Calculated properties

LiMg<sub>2</sub>NiO<sub>4</sub> (C2/m, no. 12) by r²SCAN+U → volume 8.8 Å³/atom
K<sub>2</sub>HgGeS<sub>4</sub> (I-42m, no. 121) by DFT-r2SCAN → volume 24.9 Å³/atom
GdZn<sub>7</sub>Ni<sub>12</sub>O<sub>31</sub>N (P1, no. 1) by r²SCAN+U → volume 10.0 Å³/atom
LiLaNd3AlO8 (Amm2) by DFT-r2SCAN → volume 12.4 Å³/atom